Computed values

crystal  symmetry  case  theory  remark  result
Pt-Ag-Zn compound PtAg2Zn3  Cmmm, no. 65  -  r2SCAN  -  electric field gradient (EFG) Vzz at platinum nuclei -2.42 ×10²¹ V/m²; EFG asymmetry parameter η at the Pt site 0.66
GaAl2As3  Cc  interstitial Al, in the growth that favours it most  r2SCAN with HSE06 band edges  further charges may be stable  E_form (EF at midgap) 2.59 eV
lacunar spinel GaMo4S8  F-43m, no. 216  on the r2SCAN structure  G0W0 from r2SCAN  -  computed energy gap 0.54 eV
Sr5P3F  P63/mcm, no. 193  electron carriers  HSE06 + SOC  -  thermopower at 600 K for a doping level of 1e+18 cm⁻³ -670 uV/K; thermopower at 600 K for a doping level of 1e+19 cm⁻³ -472 uV/K; thermopower at 600 K for a doping level of 1e+20 cm⁻³ -275 uV/K; thermopower at 600 K for a doping level of 1e+21 cm⁻³ -93 uV/K
Pt2TiAl  C2/m  -  r2SCAN  -  electric field gradient (EFG) Vzz at platinum nuclei 12.4 ×10²¹ V/m²; EFG asymmetry parameter η at the Pt site 0.63
zinc beryllium sulfide (Zn4BeS5)  I-4m2, no. 119  substitutional Mn impurity at the Zn site, site 4e at 0 0 0.2, in the growth that favours it most  r2SCAN with HSE06 band edges  further charges may be stable  formation energy at the VBM for charge state +2 0.78 eV; formation energy at the VBM for charge state 0 0.16 eV
strontium rhodium iridium germanide (SrRhIrGe2)  P4/nmm, no. 129  -  r2SCAN  -  electric field gradient (EFG) Vzz at rhodium nuclei 3.35 ×10²¹ V/m²
cesium bismuth fluoride (Cs2BiF6)  Fm-3m, no. 225  -  r2SCAN  -  electron effective mass m* 7.20 mₑ
Co-Pd-Zn compound CoPd6Zn5  Immm, no. 71  -  r2SCAN  -  electric field gradient (EFG) Vzz at cobalt nuclei 3.29 ×10²¹ V/m²; EFG asymmetry parameter η at the Co site 0.45; Co quadrupolar coupling constant CQ (absolute value) 33.4 MHz; position of the highest-frequency peak in the cobalt NQR spectrum 7.00 MHz
strontium hafnium oxide (Sr2Hf3O8)  C2/m, no. 12  substitutional Fe impurity at the Hf site, site 4h at 0 0.26 0.5  r2SCAN with HSE06 band edges  -  transition level ε(2-/1-) measured from the VBM 4.06 eV; transition level ε(2-/1-) measured down from the CBM 1.89 eV; transition level ε(3-/2-) measured from the VBM 5.87 eV; transition level ε(3-/2-) measured down from the CBM 0.08 eV
Gd3Si5 on AlGaN2(0001)  -  -  r2SCAN  -  interfacial energy per unit area (γ_int) 0.69 J/m²
Fm-3m PbS(100) on Fm-3m HfO2(111)  -  -  r2SCAN+rVV10 with HSE06 band edges  this method missed its lab check  CBM of PbS relative to HfO2 -2.51 eV
yttrium sulfide (Y5S4)  R-3m, no. 166  -  r2SCAN  -  B/G 2.38; speed of sound (longitudinal) 5.32 km/s; sound velocity vT (shear mode) 2.76 km/s; vm 3.09 km/s
potassium platinum telluride (K2PtTe2)  Immm, no. 71  hole carriers  HSE06 + SOC  -  thermopower at 300 K for a doping level of 1e+18 cm⁻³ 543 uV/K; thermopower at 300 K for a doping level of 1e+19 cm⁻³ 347 uV/K; thermopower at 300 K for a doping level of 1e+20 cm⁻³ 167 uV/K; thermopower at 300 K for a doping level of 1e+21 cm⁻³ 42 uV/K
Cr-Pd compound CrPd3  I4/mmm, no. 139  -  r2SCAN + SOC  -  m_orb(Cr) for M ∥ c 0.010 μ_B; Cr orbital magnetic moment (spin quantization axis along [110]) 0.022 μ_B
Bi2O2(SO4)  C2/c  Ni on Bi's site  r2SCAN with HSE06 band edges  -  number of unpaired electrons per defect of charge +3 2